Simulation summary

Compound	Space group	Method	Width of the hyperbolic region [eV]	⟨ε2^inter⟩ (800–2500 nm)
Sc3Cu8Zn	R3m, no. 160	r2SCAN	0.00	46
Mg2In6Ga	C2/m, no. 12	r2SCAN	0.00	101
Y3Pd5Ag	P63/mcm, no. 193	r2SCAN	0.00	32
Rb2HgBr	Cmcm, no. 63	r2SCAN+rVV10	1.46	2.2
Y5CuS4	C2/m, no. 12	r2SCAN	0.00	31
La6P3TeSe2	C2/m, no. 12	r2SCAN+rVV10	0.00	4.4
La3Ru2Zn9	Immm	r2SCAN	0.00	50
MgAg6Sn2	P42/mnm, no. 136	r2SCAN	0.00	51
BaPdPtAl2	P4/nmm, no. 129	r2SCAN	0.00	36
Sr2Pt2Cd	Immm, no. 71	r2SCAN	0.00	19
SrRuO3	R-3c, no. 167	r2SCAN	0.00	3.1
Y2ScGa9	P4/mmm, no. 123	r2SCAN	0.00	33